{"formula": "the Si-terminated fluorite CoSi2(111) / 11.4 C atoms per nm² / Si-terminated fluorite CoSi2(111) junction", "case": "listed from the bottom up, close-packed rows parallel, the two leads aligned", "xc": "DFT (r2SCAN)", "remark": "an idealized interface; a lower structure may exist", "average QTAIM (Bader) charge of the interlayer C atoms [e]": -0.99, "nearest-neighbor C-Si distance (shortest) [Å]": 1.81, "nearest-neighbor C-Co distance (shortest) [Å]": 2.10}
{"formula": "CsCl-type RuAl(110)/7.9 C atoms per nm²/CsCl-type RuAl(110) junction", "case": "layers listed bottom to top, close-packed directions aligned", "xc": "DFT (r2SCAN)", "remark": "an idealized interface; a lower structure may exist", "average QTAIM (Bader) charge of the interlayer C atoms [e]": -0.77, "nearest-neighbor C-Al distance (shortest) [Å]": 2.08, "nearest-neighbor C-Ru distance (shortest) [Å]": 2.03}
{"formula": "MnP-type NiSi(010)/12.3 C atoms per nm²/MnP-type NiSi(010) junction", "case": "layers listed bottom to top, close-packed directions aligned", "xc": "DFT (r2SCAN)", "remark": "an idealized interface; a lower structure may exist", "average QTAIM (Bader) charge of the interlayer C atoms [e]": -0.93, "nearest-neighbor C-Si distance (shortest) [Å]": 1.86, "nearest-neighbor C-Ni distance (shortest) [Å]": 1.98}
{"formula": "bcc-Mo(110)/C/bcc-Mo(110) with an interfacial C areal density of 7.1 nm⁻²", "case": "layers listed bottom to top, close-packed directions aligned", "xc": "DFT (r2SCAN)", "remark": "an idealized interface", "average QTAIM (Bader) charge of the interlayer C atoms [e]": -1.50, "nearest-neighbor C-Mo distance (shortest) [Å]": 2.05}
{"formula": "the fcc Rh(111) / 12.4 C atoms per nm² / fcc Rh(111) junction", "case": "listed from the bottom up, close-packed rows parallel, the two leads twinned", "xc": "DFT (r2SCAN)", "remark": "an idealized interface; a lower structure may exist", "average QTAIM (Bader) charge of the interlayer C atoms [e]": -0.59, "nearest-neighbor C-Rh distance (shortest) [Å]": 1.97}
{"formula": "hcp Ru(0001) / 7.2 C atoms per nm² / CsCl-type RuAl(110) junction", "case": "lowest layer listed first, 15 and 8 surface cells matched, strain within 2%, close-packed rows parallel", "xc": "DFT (r2SCAN)", "remark": "an idealized interface", "average QTAIM (Bader) charge of the interlayer C atoms [e]": -1.04, "nearest-neighbor C-Al distance (shortest) [Å]": 2.04, "nearest-neighbor C-Ru distance (shortest) [Å]": 1.90}
{"formula": "FCC Cu(111)/HCP Ru(0001) heterointerface containing carbon at an areal density of 6.8 atoms/nm²", "case": "lower crystal first, 13:12 ratio of surface cells, max. strain 1.4%, 16° between close-packed directions of adjacent crystals", "xc": "DFT (r2SCAN)", "remark": "an idealized interface", "average QTAIM (Bader) charge of the interlayer C atoms [e]": -0.85, "nearest-neighbor C-Cu distance (shortest) [Å]": 1.88, "nearest-neighbor C-Ru distance (shortest) [Å]": 1.92}